Simulation summary

EuMgBi2 (space group Fmmm); HSE06; cell volume per atom 31.2 Å3/atom
RuCuAl3 (space group I4mm); PET-OMat-S (machine-learned potential); cell volume per atom 13.8 Å3/atom
Hf4Cu4Sn2Si2AsP3 (space group Fmm2); PBEsol; cell volume per atom 15.9 Å3/atom
Ag12InSn2 (space group I4/m); PET-OMat-S (machine-learned potential); cell volume per atom 19.0 Å3/atom
MgH2OCl2 (space group Pnma); HSE06; cell volume per atom 15.6 Å3/atom
YCo2P2 (space group P4/nmm); r2SCAN; cell volume per atom 13.7 Å3/atom
Li6NCl3 (space group P-3m1); PET-OMat-S (machine-learned potential); cell volume per atom 14.5 Å3/atom
CoRu8 (space group C2/m); PBEsol; cell volume per atom 13.0 Å3/atom